{"compound": "yttrium fluoroselenide", "space_group": "Pnma, orthorhombic", "system": "point defect P_Se, substitution level 1/8", "method": "DFT-PBEsol", "remark": "doubtful: the moment doesn't fit the electron count, so bands are partly filled on this k-mesh", "net spin magnetisation per cell [μB]": 0.778, "maximum spin magnetic moment on a single atom [μB]": 0.198}
{"compound": "Cd4MnSe4Te", "space_group": "I-4, tetragonal", "system": "neutral point defect V_Se, 30-atom supercell", "method": "r2SCAN+rVV10", "net spin magnetisation per cell [μB]": 15, "maximum spin magnetic moment on a single atom [μB]": 4.510}
{"compound": "21R-silicon carbide", "system": "point defect S_C (site 6 of 7), S doping level: 4.76%", "method": "PBE0", "net spin magnetisation per cell [μB]": 0.000, "maximum spin magnetic moment on a single atom [μB]": 0.000}
{"compound": "KNaLaTaO5", "space_group": "P4/nmm", "system": "Mo substituting for Ta, 1 in 4", "method": "rSCAN", "net spin magnetisation per cell [μB]": 1, "maximum spin magnetic moment on a single atom [μB]": 0.802}
{"compound": "BiGaSe3", "space_group": "P-1, triclinic", "system": "neutral point defect V_Ga, 30-atom supercell", "method": "DFT (r2SCAN)", "remark": "doubtful", "net spin magnetisation per cell [μB]": 0.997}
{"compound": "chalcopyrite copper aluminum disulfide", "system": "point defect Bi_S, substitution level 1/16", "method": "Hartree-Fock", "remark": "doubtful: the run may have ended in a false, metastable or unconverged electronic or spin state", "net spin magnetisation per cell [μB]": 0.500, "maximum spin magnetic moment on a single atom [μB]": 0.230}
{"compound": "Ga2SeS", "space_group": "P-6m2, hexagonal", "system": "point defect Hg_Ga (site 2 of 4), substitution level 1/24", "method": "r2SCAN+D3(BJ)", "remark": "doubtful", "net spin magnetisation per cell [μB]": 0.125, "maximum spin magnetic moment on a single atom [μB]": 0.012}
{"compound": "Ti4Cr2C3N3", "space_group": "P3m1, trigonal", "system": "point defect P_C (site 3 of 3), substitution level 1/12", "method": "HISS", "net spin magnetisation per cell [μB]": 14.71, "maximum spin magnetic moment on a single atom [μB]": 2.651}
{"compound": "Rb2LiInF6", "space_group": "Fm-3m", "system": "Sr substituting for Rb, 1 in 8", "method": "DFT (r2SCAN)", "remark": "doubtful", "net spin magnetisation per cell [μB]": 0.407}
{"compound": "Ag2CdSiS4", "space_group": "Pmn2_1, orthorhombic", "system": "point defect Tl_Cd, substitution level 1/4", "method": "optB86b-vdW", "net spin magnetisation per cell [μB]": 0.924, "maximum spin magnetic moment on a single atom [μB]": 0.156}
{"compound": "K2NaAg3C6N6", "space_group": "P-31m, trigonal", "system": "point defect B_C, substitution level 1/12", "method": "DFT (r2SCAN)", "net spin magnetisation per cell [μB]": 1, "maximum spin magnetic moment on a single atom [μB]": 0.092}
{"compound": "SrSiO3", "space_group": "Pm-3m", "system": "Ir substituting for Sr, 1 in 8", "method": "DFT (r2SCAN)", "net spin magnetisation per cell [μB]": 3, "maximum spin magnetic moment on a single atom [μB]": 2.380}
{"compound": "chalcopyrite silver indium sulfide", "system": "vanadium substituting for Ag, V doping level: 10%", "method": "r2SCAN+D3(BJ)", "remark": "doubtful: the moment doesn't fit the electron count, so bands are partly filled on this k-mesh", "net spin magnetisation per cell [μB]": 3.729, "maximum spin magnetic moment on a single atom [μB]": 2.635}
{"compound": "K2ThSnSe4", "space_group": "P2/m", "system": "neutral H interstitial, 32-atom cell", "method": "rev-vdW-DF2", "remark": "doubtful", "net spin magnetisation per cell [μB]": 0.013, "maximum spin magnetic moment on a single atom [μB]": 0.001}
{"compound": "La3Cu2BiO8", "space_group": "P4mm, tetragonal", "system": "point defect Fe_Cu (site 1 of 2), substitution level 1/4", "method": "hybrid DFT (HSE06)", "remark": "doubtful", "net spin magnetisation per cell [μB]": 4.591}
{"compound": "CrSb3S8", "space_group": "R-3m", "system": "neutral F interstitial, 24-atom cell", "method": "HSE12s", "net spin magnetisation per cell [μB]": 4.252, "maximum spin magnetic moment on a single atom [μB]": 2.844}
{"compound": "Nb4Pt5Sn5", "space_group": "P1, triclinic", "system": "point defect Al_Pt (7-fold site), substitution level 1/10", "method": "r2SCAN+rVV10", "net spin magnetisation per cell [μB]": 1, "maximum spin magnetic moment on a single atom [μB]": 0.440}
{"compound": "indium nitride", "space_group": "F-43m, cubic", "system": "point defect Re_In, substitution level 1/16", "method": "AM05", "remark": "doubtful: the moment doesn't fit the electron count, so bands are partly filled on this k-mesh", "net spin magnetisation per cell [μB]": 0.975, "maximum spin magnetic moment on a single atom [μB]": 0.725}
{"compound": "Be3ZnS3Se", "space_group": "R3m, rhombohedral", "system": "point defect P_Se, substitution level 1/4", "method": "DFT (r2SCAN)", "remark": "doubtful: the moment doesn't fit the electron count, so bands are partly filled on this k-mesh", "net spin magnetisation per cell [μB]": 0.558, "maximum spin magnetic moment on a single atom [μB]": 0.144}
{"compound": "inverse trirutile Cr2WO6", "space_group": "P4_2/mnm, tetragonal", "system": "neutral point defect V_Cr, 36-atom supercell", "method": "r2SCAN-L", "remark": "not the ground state", "net spin magnetisation per cell [μB]": 18, "maximum spin magnetic moment on a single atom [μB]": 2.645}
{"compound": "delafossite CuAlO2", "space_group": "R-3m", "system": "Hg substituting for Al, 1 in 7", "method": "r2SCAN+D3(BJ)-ATM", "net spin magnetisation per cell [μB]": 1, "maximum spin magnetic moment on a single atom [μB]": 0.132}
{"compound": "wurtzite zinc sulfide", "system": "point defect Ru_Zn, substitution level 1/18", "method": "EV93", "remark": "doubtful: a missing or small moment may come from starting with too little spin, or none", "net spin magnetisation per cell [μB]": 2.007, "maximum spin magnetic moment on a single atom [μB]": 1.355}
{"compound": "cinnabar (mercury sulfide)", "system": "point defect W_Hg, substitution level 1/12", "method": "MN15-L", "net spin magnetisation per cell [μB]": 2.074, "maximum spin magnetic moment on a single atom [μB]": 1.966}
{"compound": "thorium nitride fluoride", "space_group": "R-3m, rhombohedral", "system": "point defect Ta_Th, substitution level 1/8", "method": "MGGAC", "net spin magnetisation per cell [μB]": 0.998, "maximum spin magnetic moment on a single atom [μB]": 0.087}